Calculated properties

monoclinic ZrNbMo2SiGe (space group Pm, no. 6) ((1+1) SL) was studied in GGA-PBEsol, where its density of states N(E) averaged over approximately EF ± 0.4 eV equals 0.613 states/eV per atom.

Within AM05, trigonal CV2 (space group P-3m1, no. 164) (remark: doubtful: the average over energy may be far from the value at the Fermi level itself, and can even change the other way) is found to have a density of states N(E) averaged over approximately EF ± 0.4 eV of 0.621 states/eV per atom.

Within r²SCAN, tetragonal HfZrIn6 (space group I4mm, no. 107) ((1+1) SL) is found to have a density of states N(E) averaged over approximately EF ± 0.4 eV of 0.289 states/eV per atom.

Within GGA-PBEsol, rhombohedral Sc4Ir2CoNi (space group R-3m, no. 166) ((2+2) SL) is found to have a density of states N(E) averaged over approximately EF ± 0.4 eV of 0.503 states/eV per atom.

Within GGA-PBEsol, tetragonal TaWN (space group P4/nmm, no. 129) is found to have a density of states N(E) averaged over approximately EF ± 0.4 eV of 0.270 states/eV per atom.

YNi (space group P63/mmc) was studied in rev-vdW-DF2, where its density of states N(E) averaged over approximately EF ± 0.4 eV equals 0.680 states/eV per atom.

rhombohedral BaLa2Co (space group R3m, no. 160) was studied in GGA-PBEsol, where its density of states N(E) averaged over approximately EF ± 0.4 eV equals 1.040 states/eV per atom.

Within r²SCAN, CrCo2In Heusler alloy is found to have a density of states N(E) averaged over approximately EF ± 0.4 eV of 1.070 states/eV per atom, an electron spin polarization in an energy window around EF of 11.80 % and a maximum spin magnetic moment on a single atom of 2.124 Bohr magnetons.

Within r²SCAN, Sc3Cu2 (space group P-3m1) is found to have a density of states N(E) averaged over approximately EF ± 0.4 eV of 0.837 states/eV per atom.

orthorhombic AgBi (space group Pmma, no. 51) was studied in DFT-LDA, where its density of states N(E) averaged over approximately EF ± 0.4 eV equals 0.421 states/eV per atom.

Within GGA-PBEsol, LiIr2Si (space group Fm-3m) is found to have a density of states N(E) averaged over approximately EF ± 0.4 eV of 0.314 states/eV per atom, a Hill shear modulus of 139.1 GPa, a Young's modulus (Voigt–Reuss–Hill average) of 352.7 GPa, a C11 of 466.4 GPa, a C12 of 146.1 GPa and a C44 of 126.6 GPa.

Within GGA-PBEsol, tetragonal NdPt2SiGe (space group I4mm, no. 107) ((1+1) SL) is found to have a density of states N(E) averaged over approximately EF ± 0.4 eV of 1.729 states/eV per atom, an electron spin polarization in an energy window around EF of 59.49 % and a maximum spin magnetic moment on a single atom of 3.035 Bohr magnetons.